Computed values

adsorbate-free Al(111) surface, ordered monolayer of the phosphonic acid C2H7O3P (R-PO(OH)2 → RPO3H* + ½ H2, R = ethyl), 4.84 molecules per nm², 1 per cell
functional: rev-vdW-DF2
remark: this kind of calculation missed its lab check
monolayer thickness (from the uncoated surface's top atom to the molecules', not counting H): 5.3 Å